Simulation summary

PET-OMat-S (machine-learned potential) gives Co at the Fe position in NaFeAs (sodium iron arsenide) (P4/nmm, #129) (1 out of 8) a substitution energy E$_{sub}$ of -0.30 eV.
DFT (LDA) gives Sb at the Ge position (next to 4 Ge) in ordered Ge$_{0.75}$Si$_{0.25}$ (R3m, #160) (1 out of 48) (remark: doubtful: it includes the strain energy of another functional's geometry) a substitution energy E$_{sub}$ of 0.76 eV.
PET-OMat-S (machine-learned potential) gives Ge substituting for P in TlInP2S7 (C2) (1 in 6) a substitution energy E$_{sub}$ of 0.61 eV.
r2SCAN+D3(BJ) predicts that F at the O position in quartz-type germanium oxide (1 out of 18) has a substitution energy E$_{sub}$ of 1.63 eV.
rev-vdW-DF2 gives Ge at the As position in RhAsI (P3m1, #156) (1 out of 9) (remark: doubtful: it includes the strain energy of another functional's geometry) a substitution energy E$_{sub}$ of 0.19 eV.
PBE+D3(BJ) predicts that P at the S position in molybdenite (molybdenum(IV) sulfide) (P6$_{3}$/mmc, #194) (1-in-16 doping, with +1.5% equibiaxial strain parallel to (0001)) has a substitution energy E$_{sub}$ of 1.67 eV.
PET-OMat-S (machine-learned potential) gives Cd at the Au position (2-fold site) in Au$_{2}$P$_{3}$ (C2/m, #12) (1 out of 12) a substitution energy E$_{sub}$ of 0.30 eV.
DFT (PBEsol) gives Ag at the Zn position in ordered Mg$_{0.75}$Zn$_{0.25}$O (Cmmm, #65) (1 out of 4) a substitution energy E$_{sub}$ of 3.77 eV.